Calculated properties

[transition-state theory on ωB97M-V//r2SCAN+rVV10] a-SiO2 slab with 4.1 surface OH per nm², reaction O-H* + HfCl4 → O-HfCl3* + HCl at a full inhibitor layer of phenylphosphonic acid (bound by PhPO3H2 + OH* → PC6H6O3* + H2O; 3.4 per nm²), less one molecule per cell,, A = 1.45 nm², P = 10 Pa (remark: not checked against measurements; one patch of a glass that a learned potential made; the slab has a lower form; with estimated vibrations): log10 of the rate constant of the reaction from the adsorbed state in s⁻¹ (250 °C) = -0.4
[transition-state theory on r2SCAN+rVV10] clean W(110) surface, reaction C6H9* + H2 → BuCCH + H* at a full inhibitor layer of 1-hexyne (bound by BuCCH → C6H9* + ½ H2; 5.4 per nm²), A = 1.48 nm², P = 10 Pa (remark: this method missed its lab check on layers' densities and losses; a barrierless path may exist; a higher saddle may lie on the way; a lower path may exist; the saddle may be that of another motion): Arrhenius activation energy of the reaction from the adsorbed state (250 °C) = 0.44 eV, log10 of the prefactor of the reaction from the adsorbed state in s⁻¹ (250 °C) = 11.7, log10 of the rate constant of the reaction from the adsorbed state in s⁻¹ (250 °C) = 7.4, log10 of the reverse rate constant in s⁻¹ (250 °C) = -3.3, log10 of the reaction probability per collision (250 °C) = -23.1
[optB88-vdW//r2SCAN+rVV10] clean Ru(0001) surface, reaction Ru(acac)3 → Ru(acac)2* + acac* (Ru(acac)3 = tris(acetylacetonato)ruthenium) at a full inhibitor layer of aniline (bound by aniline → C6H6N* + ½ H2; 1.9 per nm²), surface cell area 1.57 nm² (remark: not checked against measurements; its electronic state is in doubt): reaction energy (from the separated reactants to the adsorbed products) = -0.26 eV
[r2SCAN+rVV10] a-HfO2 slab with 6.7 surface OH per nm², reaction O-[C6H15Si]* + HfCl4 → O-HfCl3* + [C6H15Si]Cl at a full inhibitor layer of butyl(dimethylamino)dimethylsilane (bound by SiMe2(nBu)(NMe2) + H* → SiC6H15* + C2H7N; 2.5 per nm²), surface cell area 1.19 nm² (remark: not checked against measurements; one patch of a glass that a learned potential made): transition-state energy (relative to the separated reactants) = 1.49 eV, activation barrier (from the adsorbed state) = 1.97 eV, reaction energy (from the separated reactants to the adsorbed products) = -0.45 eV, reaction energy (from the separated reactants to the separated products) = -0.19 eV
[transition-state theory on r2SCAN+rVV10] TiN (100), bare, reaction C6H4N3* + H2 → benzotriazole + H* at a full inhibitor layer of benzotriazole (bound by benzotriazole → C6H4N3* + ½ H2; 5.0 per nm²), A = 1.78 nm², P = 10 Pa (remark: this method missed its lab check on layers' densities and losses): log10 of the rate constant of desorption of the gaseous product in s⁻¹ (250 °C) = 0.5, log10 of the reaction probability per collision (250 °C) = -15.2
[transition-state theory on optB88-vdW//r2SCAN+rVV10] bare Cu(111), reaction Ru(tmm)(CO)3 → Ru(tmm)(CO)2* + CO* (Ru(tmm)(CO)3 = tricarbonyl(trimethylenemethane)ruthenium) at a full inhibitor layer of pyridine (bound by pyridine → C5H4N* + ½ H2; 4.7 per nm²), less one molecule per cell,, 1.48 nm² cell, gas at 10 Pa (remark: not checked against measurements; an unconfirmed saddle; the inhibitors move aside, over an unknown barrier; with estimated vibrations): log10 of the rate constant of the reaction from the adsorbed state in s⁻¹ (250 °C) = -7.8, log10 of the reverse rate constant in s⁻¹ (250 °C) = 9.5, log10 of the forward rate per site in s⁻¹, ignoring the reverse reaction (250 °C) = -15.1